Calculated properties

At the PBE+D3(BJ) level, the (110) surface of rock-salt AlN (8.6 Å film) shows an electron affinity of 3.48 eV. In experiments on AlN (wurtzite, P63mc), the electron affinity is 1.9 eV (298 K).
According to rev-vdW-DF2, a sheet of SnGeSe2 (Pmc21) (1 layer) (remark: doubtful) has an E_vac − E_VBM of 4.49 eV.
According to r2SCAN, Sc3In5BAl3N12 (P31m) has a mean atomic volume of 12.9 Å3/atom.
According to PBE, Sc3B5As8 (Pm) has a density of states within about 0.4 eV of the Fermi energy of 0.271 states/eV per atom.